Formula & Symmetry & Functional & Result \\
\hline
orthorhombic Pb2Ga2Ba3 & No. 71 & DFT (r2SCAN) & CIE 1976 lightness 76; a* (CIELAB colour) -2; b* value 5; C*ab 5 \\
orthorhombic CuFe2Zr6 & No. 71 & DFT (r2SCAN) & Zr-4d N(EF) per eV per Zr atom 0.79; Fe-3d N(EF) per eV per Fe atom 0.50; Cu-3d N(EF) per eV per Cu atom 0.14 \\
monoclinic BaFrSbS4 & No. 11 & r²SCAN+rVV10 shifted to the HSE06 gap & refractive index extrapolated to infinite wavelength 2.09; high-frequency dielectric constant 4.36; refractive index at a wavelength of 589 nm 2.18; long-wavelength refractive-index anisotropy 0.056; double refraction for 589 nm light 0.070; Abbe number 15 \\
orthorhombic In2Eu5Sb6 & No. 55 & r²SCAN+rVV10 & Vzz(In) 6.44 ×10²¹ V/m²; asymmetry parameter η of the In EFG tensor 0.47; In quadrupolar coupling magnitude 120 MHz; highest NQR transition frequency for In 19.7 MHz \\
trigonal Ag3CaSr2 & No. 164 & DFT (r2SCAN) & Sr–Ag nearest-neighbor distance 3.25 Å; Ca–Ag nearest-neighbor distance 3.26 Å \\
tetragonal BiZn12 & No. 139 & DFT (r2SCAN) & imaginary dielectric function ε2 (interband only) at 0.5 eV 247; imaginary dielectric function ε2 (interband only) at 0.75 eV 172; imaginary dielectric function ε2 (interband only) at 1 eV 101; imaginary dielectric function ε2 (interband only) at 1.25 eV 61; imaginary dielectric function ε2 (interband only) at 1.5 eV 46; imaginary dielectric function ε2 (interband only) at 2 eV 27 \\
Sr2Pd3Ga4Ge & P-4m2 & DFT (r2SCAN) & V/N 20.1 Å³ per atom \\
orthorhombic IrNi3Ge2 & No. 26 & DFT (r2SCAN) & bulk modulus 211 GPa \\